[r2SCAN meta-GGA] Bi2PtO4 [P4/ncc]: worst-axis resistivity scaling figure of merit ρ_0 × λ = 133 ×10⁻¹⁶ Ω m²
[r2SCAN meta-GGA] Ni3Zn2In [P4/mmm]: atomic volume = 12.8 Å^3/atom